Computed values

| compound | case | theory | remark | result |
|---|---|---|---|---|
| a-HfO2 (6.7 OH/nm²) | reaction O-H* + Hf(NMe2)4 → O-Hf(NMe2)3* + HNMe2 (Hf(NMe2)4 = tetrakis(dimethylamido)hafnium) at a full inhibitor layer of p-toluidine (bound by toluidine + OH* → C7H8N* + H2O; 4.2 per nm²), less one molecule per cell,, 1.19 nm² supercell, gas pressure 10 Pa | transition-state theory on optB88-vdW//r2SCAN+rVV10 | not checked against measurements; from a constrained structure, not a true saddle; one patch of a glass that a learned potential made; with estimated vibrations | log10 of the rate constant of the reaction from the adsorbed state in s⁻¹ (250 °C) -18.3 |
| bare TiN(100) | reaction CCTBA → Co2(CO)5(C6H10)* + CO* (CCTBA = dicobalt hexacarbonyl tert-butylacetylene) at a full inhibitor layer of aniline (bound by aniline → C6H6N* + ½ H2; 4.5 per nm²), less one molecule per cell,, 1.78 nm² cell, gas at 10 Pa | transition-state theory on rev-vdW-DF2//r2SCAN+rVV10 | not checked against measurements; with estimated vibrations | Arrhenius activation energy of the reaction from the adsorbed state (250 °C) 1.70 eV; log10 of the rate constant of the reaction from the adsorbed state in s⁻¹ (250 °C) -3.5; log10 of the reverse rate constant in s⁻¹ (250 °C) 12.6; log10 of the forward rate per site in s⁻¹, ignoring the reverse reaction (250 °C) -12.5 |